{"formula": "PbSnTe2 (lead tin telluride)", "sg": "No. 160", "case": "electrons as charge carriers", "xc": "r²SCAN + SOC", "remark": "The undoped crystal's own electrons and holes change the coefficient by 10 μV/K or more up to 10¹⁹ per cm³ at 300 K, up to 10²⁰ at 600 K and up to 10²⁰ at 900 K, and the second set's often at heavier doping and lower temperature too. Those values hang on the gap, and on giving electrons and holes the same relaxation time. r2SCAN usually makes a gap too narrow. HSE06 gives these bands a gap of 0.16 eV", "absolute Seebeck coefficient S(T = 600 K) at doping level N = 1e+18 cm⁻³ [uV/K]": -43, "absolute Seebeck coefficient S(T = 600 K) at doping level N = 1e+19 cm⁻³ [uV/K]": -80, "absolute Seebeck coefficient S(T = 600 K) at doping level N = 1e+20 cm⁻³ [uV/K]": -160, "absolute Seebeck coefficient S(T = 600 K) at doping level N = 1e+21 cm⁻³ [uV/K]": -58}
{"formula": "orthorhombic ZnSiN2", "sg": "No. 33", "case": "electrons as charge carriers", "xc": "r²SCAN + SOC", "absolute Seebeck coefficient S(T = 600 K) at doping level N = 1e+18 cm⁻³ [uV/K]": -446, "absolute Seebeck coefficient S(T = 600 K) at doping level N = 1e+19 cm⁻³ [uV/K]": -253, "absolute Seebeck coefficient S(T = 600 K) at doping level N = 1e+20 cm⁻³ [uV/K]": -94}
{"formula": "C2H8Li2N10O3", "sg": "No. 2", "case": "electrons as charge carriers", "xc": "HSE06 + SOC", "remark": "The electrons are so heavy that they may hop rather than move in bands, which the calculation assumes", "absolute Seebeck coefficient S(T = 600 K) at doping level N = 1e+18 cm⁻³ [uV/K]": -715, "absolute Seebeck coefficient S(T = 600 K) at doping level N = 1e+19 cm⁻³ [uV/K]": -517, "absolute Seebeck coefficient S(T = 600 K) at doping level N = 1e+20 cm⁻³ [uV/K]": -318, "absolute Seebeck coefficient S(T = 600 K) at doping level N = 1e+21 cm⁻³ [uV/K]": -110}
{"formula": "Mg(AsF6)2", "sg": "P-1", "case": "electrons", "xc": "r²SCAN + SOC", "absolute Seebeck coefficient S(T = 600 K) at doping level N = 1e+18 cm⁻³ [uV/K]": -575, "absolute Seebeck coefficient S(T = 600 K) at doping level N = 1e+19 cm⁻³ [uV/K]": -378, "absolute Seebeck coefficient S(T = 600 K) at doping level N = 1e+20 cm⁻³ [uV/K]": -190, "absolute Seebeck coefficient S(T = 600 K) at doping level N = 1e+21 cm⁻³ [uV/K]": -53}
{"formula": "BeBr2", "sg": "Ibam", "case": "electrons", "xc": "HSE06 + SOC", "absolute Seebeck coefficient S(T = 600 K) at doping level N = 1e+18 cm⁻³ [uV/K]": -548, "absolute Seebeck coefficient S(T = 600 K) at doping level N = 1e+19 cm⁻³ [uV/K]": -352, "absolute Seebeck coefficient S(T = 600 K) at doping level N = 1e+20 cm⁻³ [uV/K]": -178, "absolute Seebeck coefficient S(T = 600 K) at doping level N = 1e+21 cm⁻³ [uV/K]": -82}
{"formula": "PbS2", "sg": "Pa-3", "case": "electrons", "xc": "r²SCAN + SOC", "remark": "The undoped crystal's own electrons and holes change the coefficient by 10 μV/K or more up to 10¹⁸ per cm³ at 600 K and up to 10¹⁹ at 900 K, and the second set's often at heavier doping and lower temperature too. Those values, of which some even have their sign reversed, hang on the gap, and on giving electrons and holes the same relaxation time. r2SCAN usually makes a gap too narrow. HSE06 gives these bands a gap of 1.00 eV", "absolute Seebeck coefficient S(T = 600 K) at doping level N = 1e+18 cm⁻³ [uV/K]": -667, "absolute Seebeck coefficient S(T = 600 K) at doping level N = 1e+19 cm⁻³ [uV/K]": -550, "absolute Seebeck coefficient S(T = 600 K) at doping level N = 1e+20 cm⁻³ [uV/K]": -354, "absolute Seebeck coefficient S(T = 600 K) at doping level N = 1e+21 cm⁻³ [uV/K]": -164}
{"formula": "monoclinic Na2CO3", "case": "electrons as charge carriers", "xc": "r²SCAN + SOC", "absolute Seebeck coefficient S(T = 600 K) at doping level N = 1e+18 cm⁻³ [uV/K]": -521, "absolute Seebeck coefficient S(T = 600 K) at doping level N = 1e+19 cm⁻³ [uV/K]": -324, "absolute Seebeck coefficient S(T = 600 K) at doping level N = 1e+20 cm⁻³ [uV/K]": -144}
{"formula": "WMo2Se2S4", "sg": "No. 156", "case": "electrons as charge carriers", "xc": "HSE06 + SOC", "absolute Seebeck coefficient S(T = 600 K) at doping level N = 1e+18 cm⁻³ [uV/K]": -548, "absolute Seebeck coefficient S(T = 600 K) at doping level N = 1e+19 cm⁻³ [uV/K]": -350, "absolute Seebeck coefficient S(T = 600 K) at doping level N = 1e+20 cm⁻³ [uV/K]": -155, "absolute Seebeck coefficient S(T = 600 K) at doping level N = 1e+21 cm⁻³ [uV/K]": -70}